crystal  system  theory  remark  mean energy of the minority-spin Te p level in the conduction band (above the valence band edge) [eV]  bottom of the minority-spin Te p level in the conduction band (above the valence band edge) [eV]  top of the minority-spin Te p level in the conduction band (above the valence band edge) [eV]  filling of the minority-spin Te p level in the conduction band [%]  share on Te of the minority-spin Te p level in the conduction band [%]
InGaZnO4 (R3m) with Te on 11.1% of the Ga sites (1.4×10²¹ cm⁻³)  crystal with Ga and Zn in separate layers, periodic array of neutral dopants, at the undoped r2SCAN lattice, site symmetry m, no spin-orbit coupling  LAK on r2SCAN geometries  not checked against measurements; another form is close in energy, and other methods may prefer it  3.00  2.84  3.06  0.0  45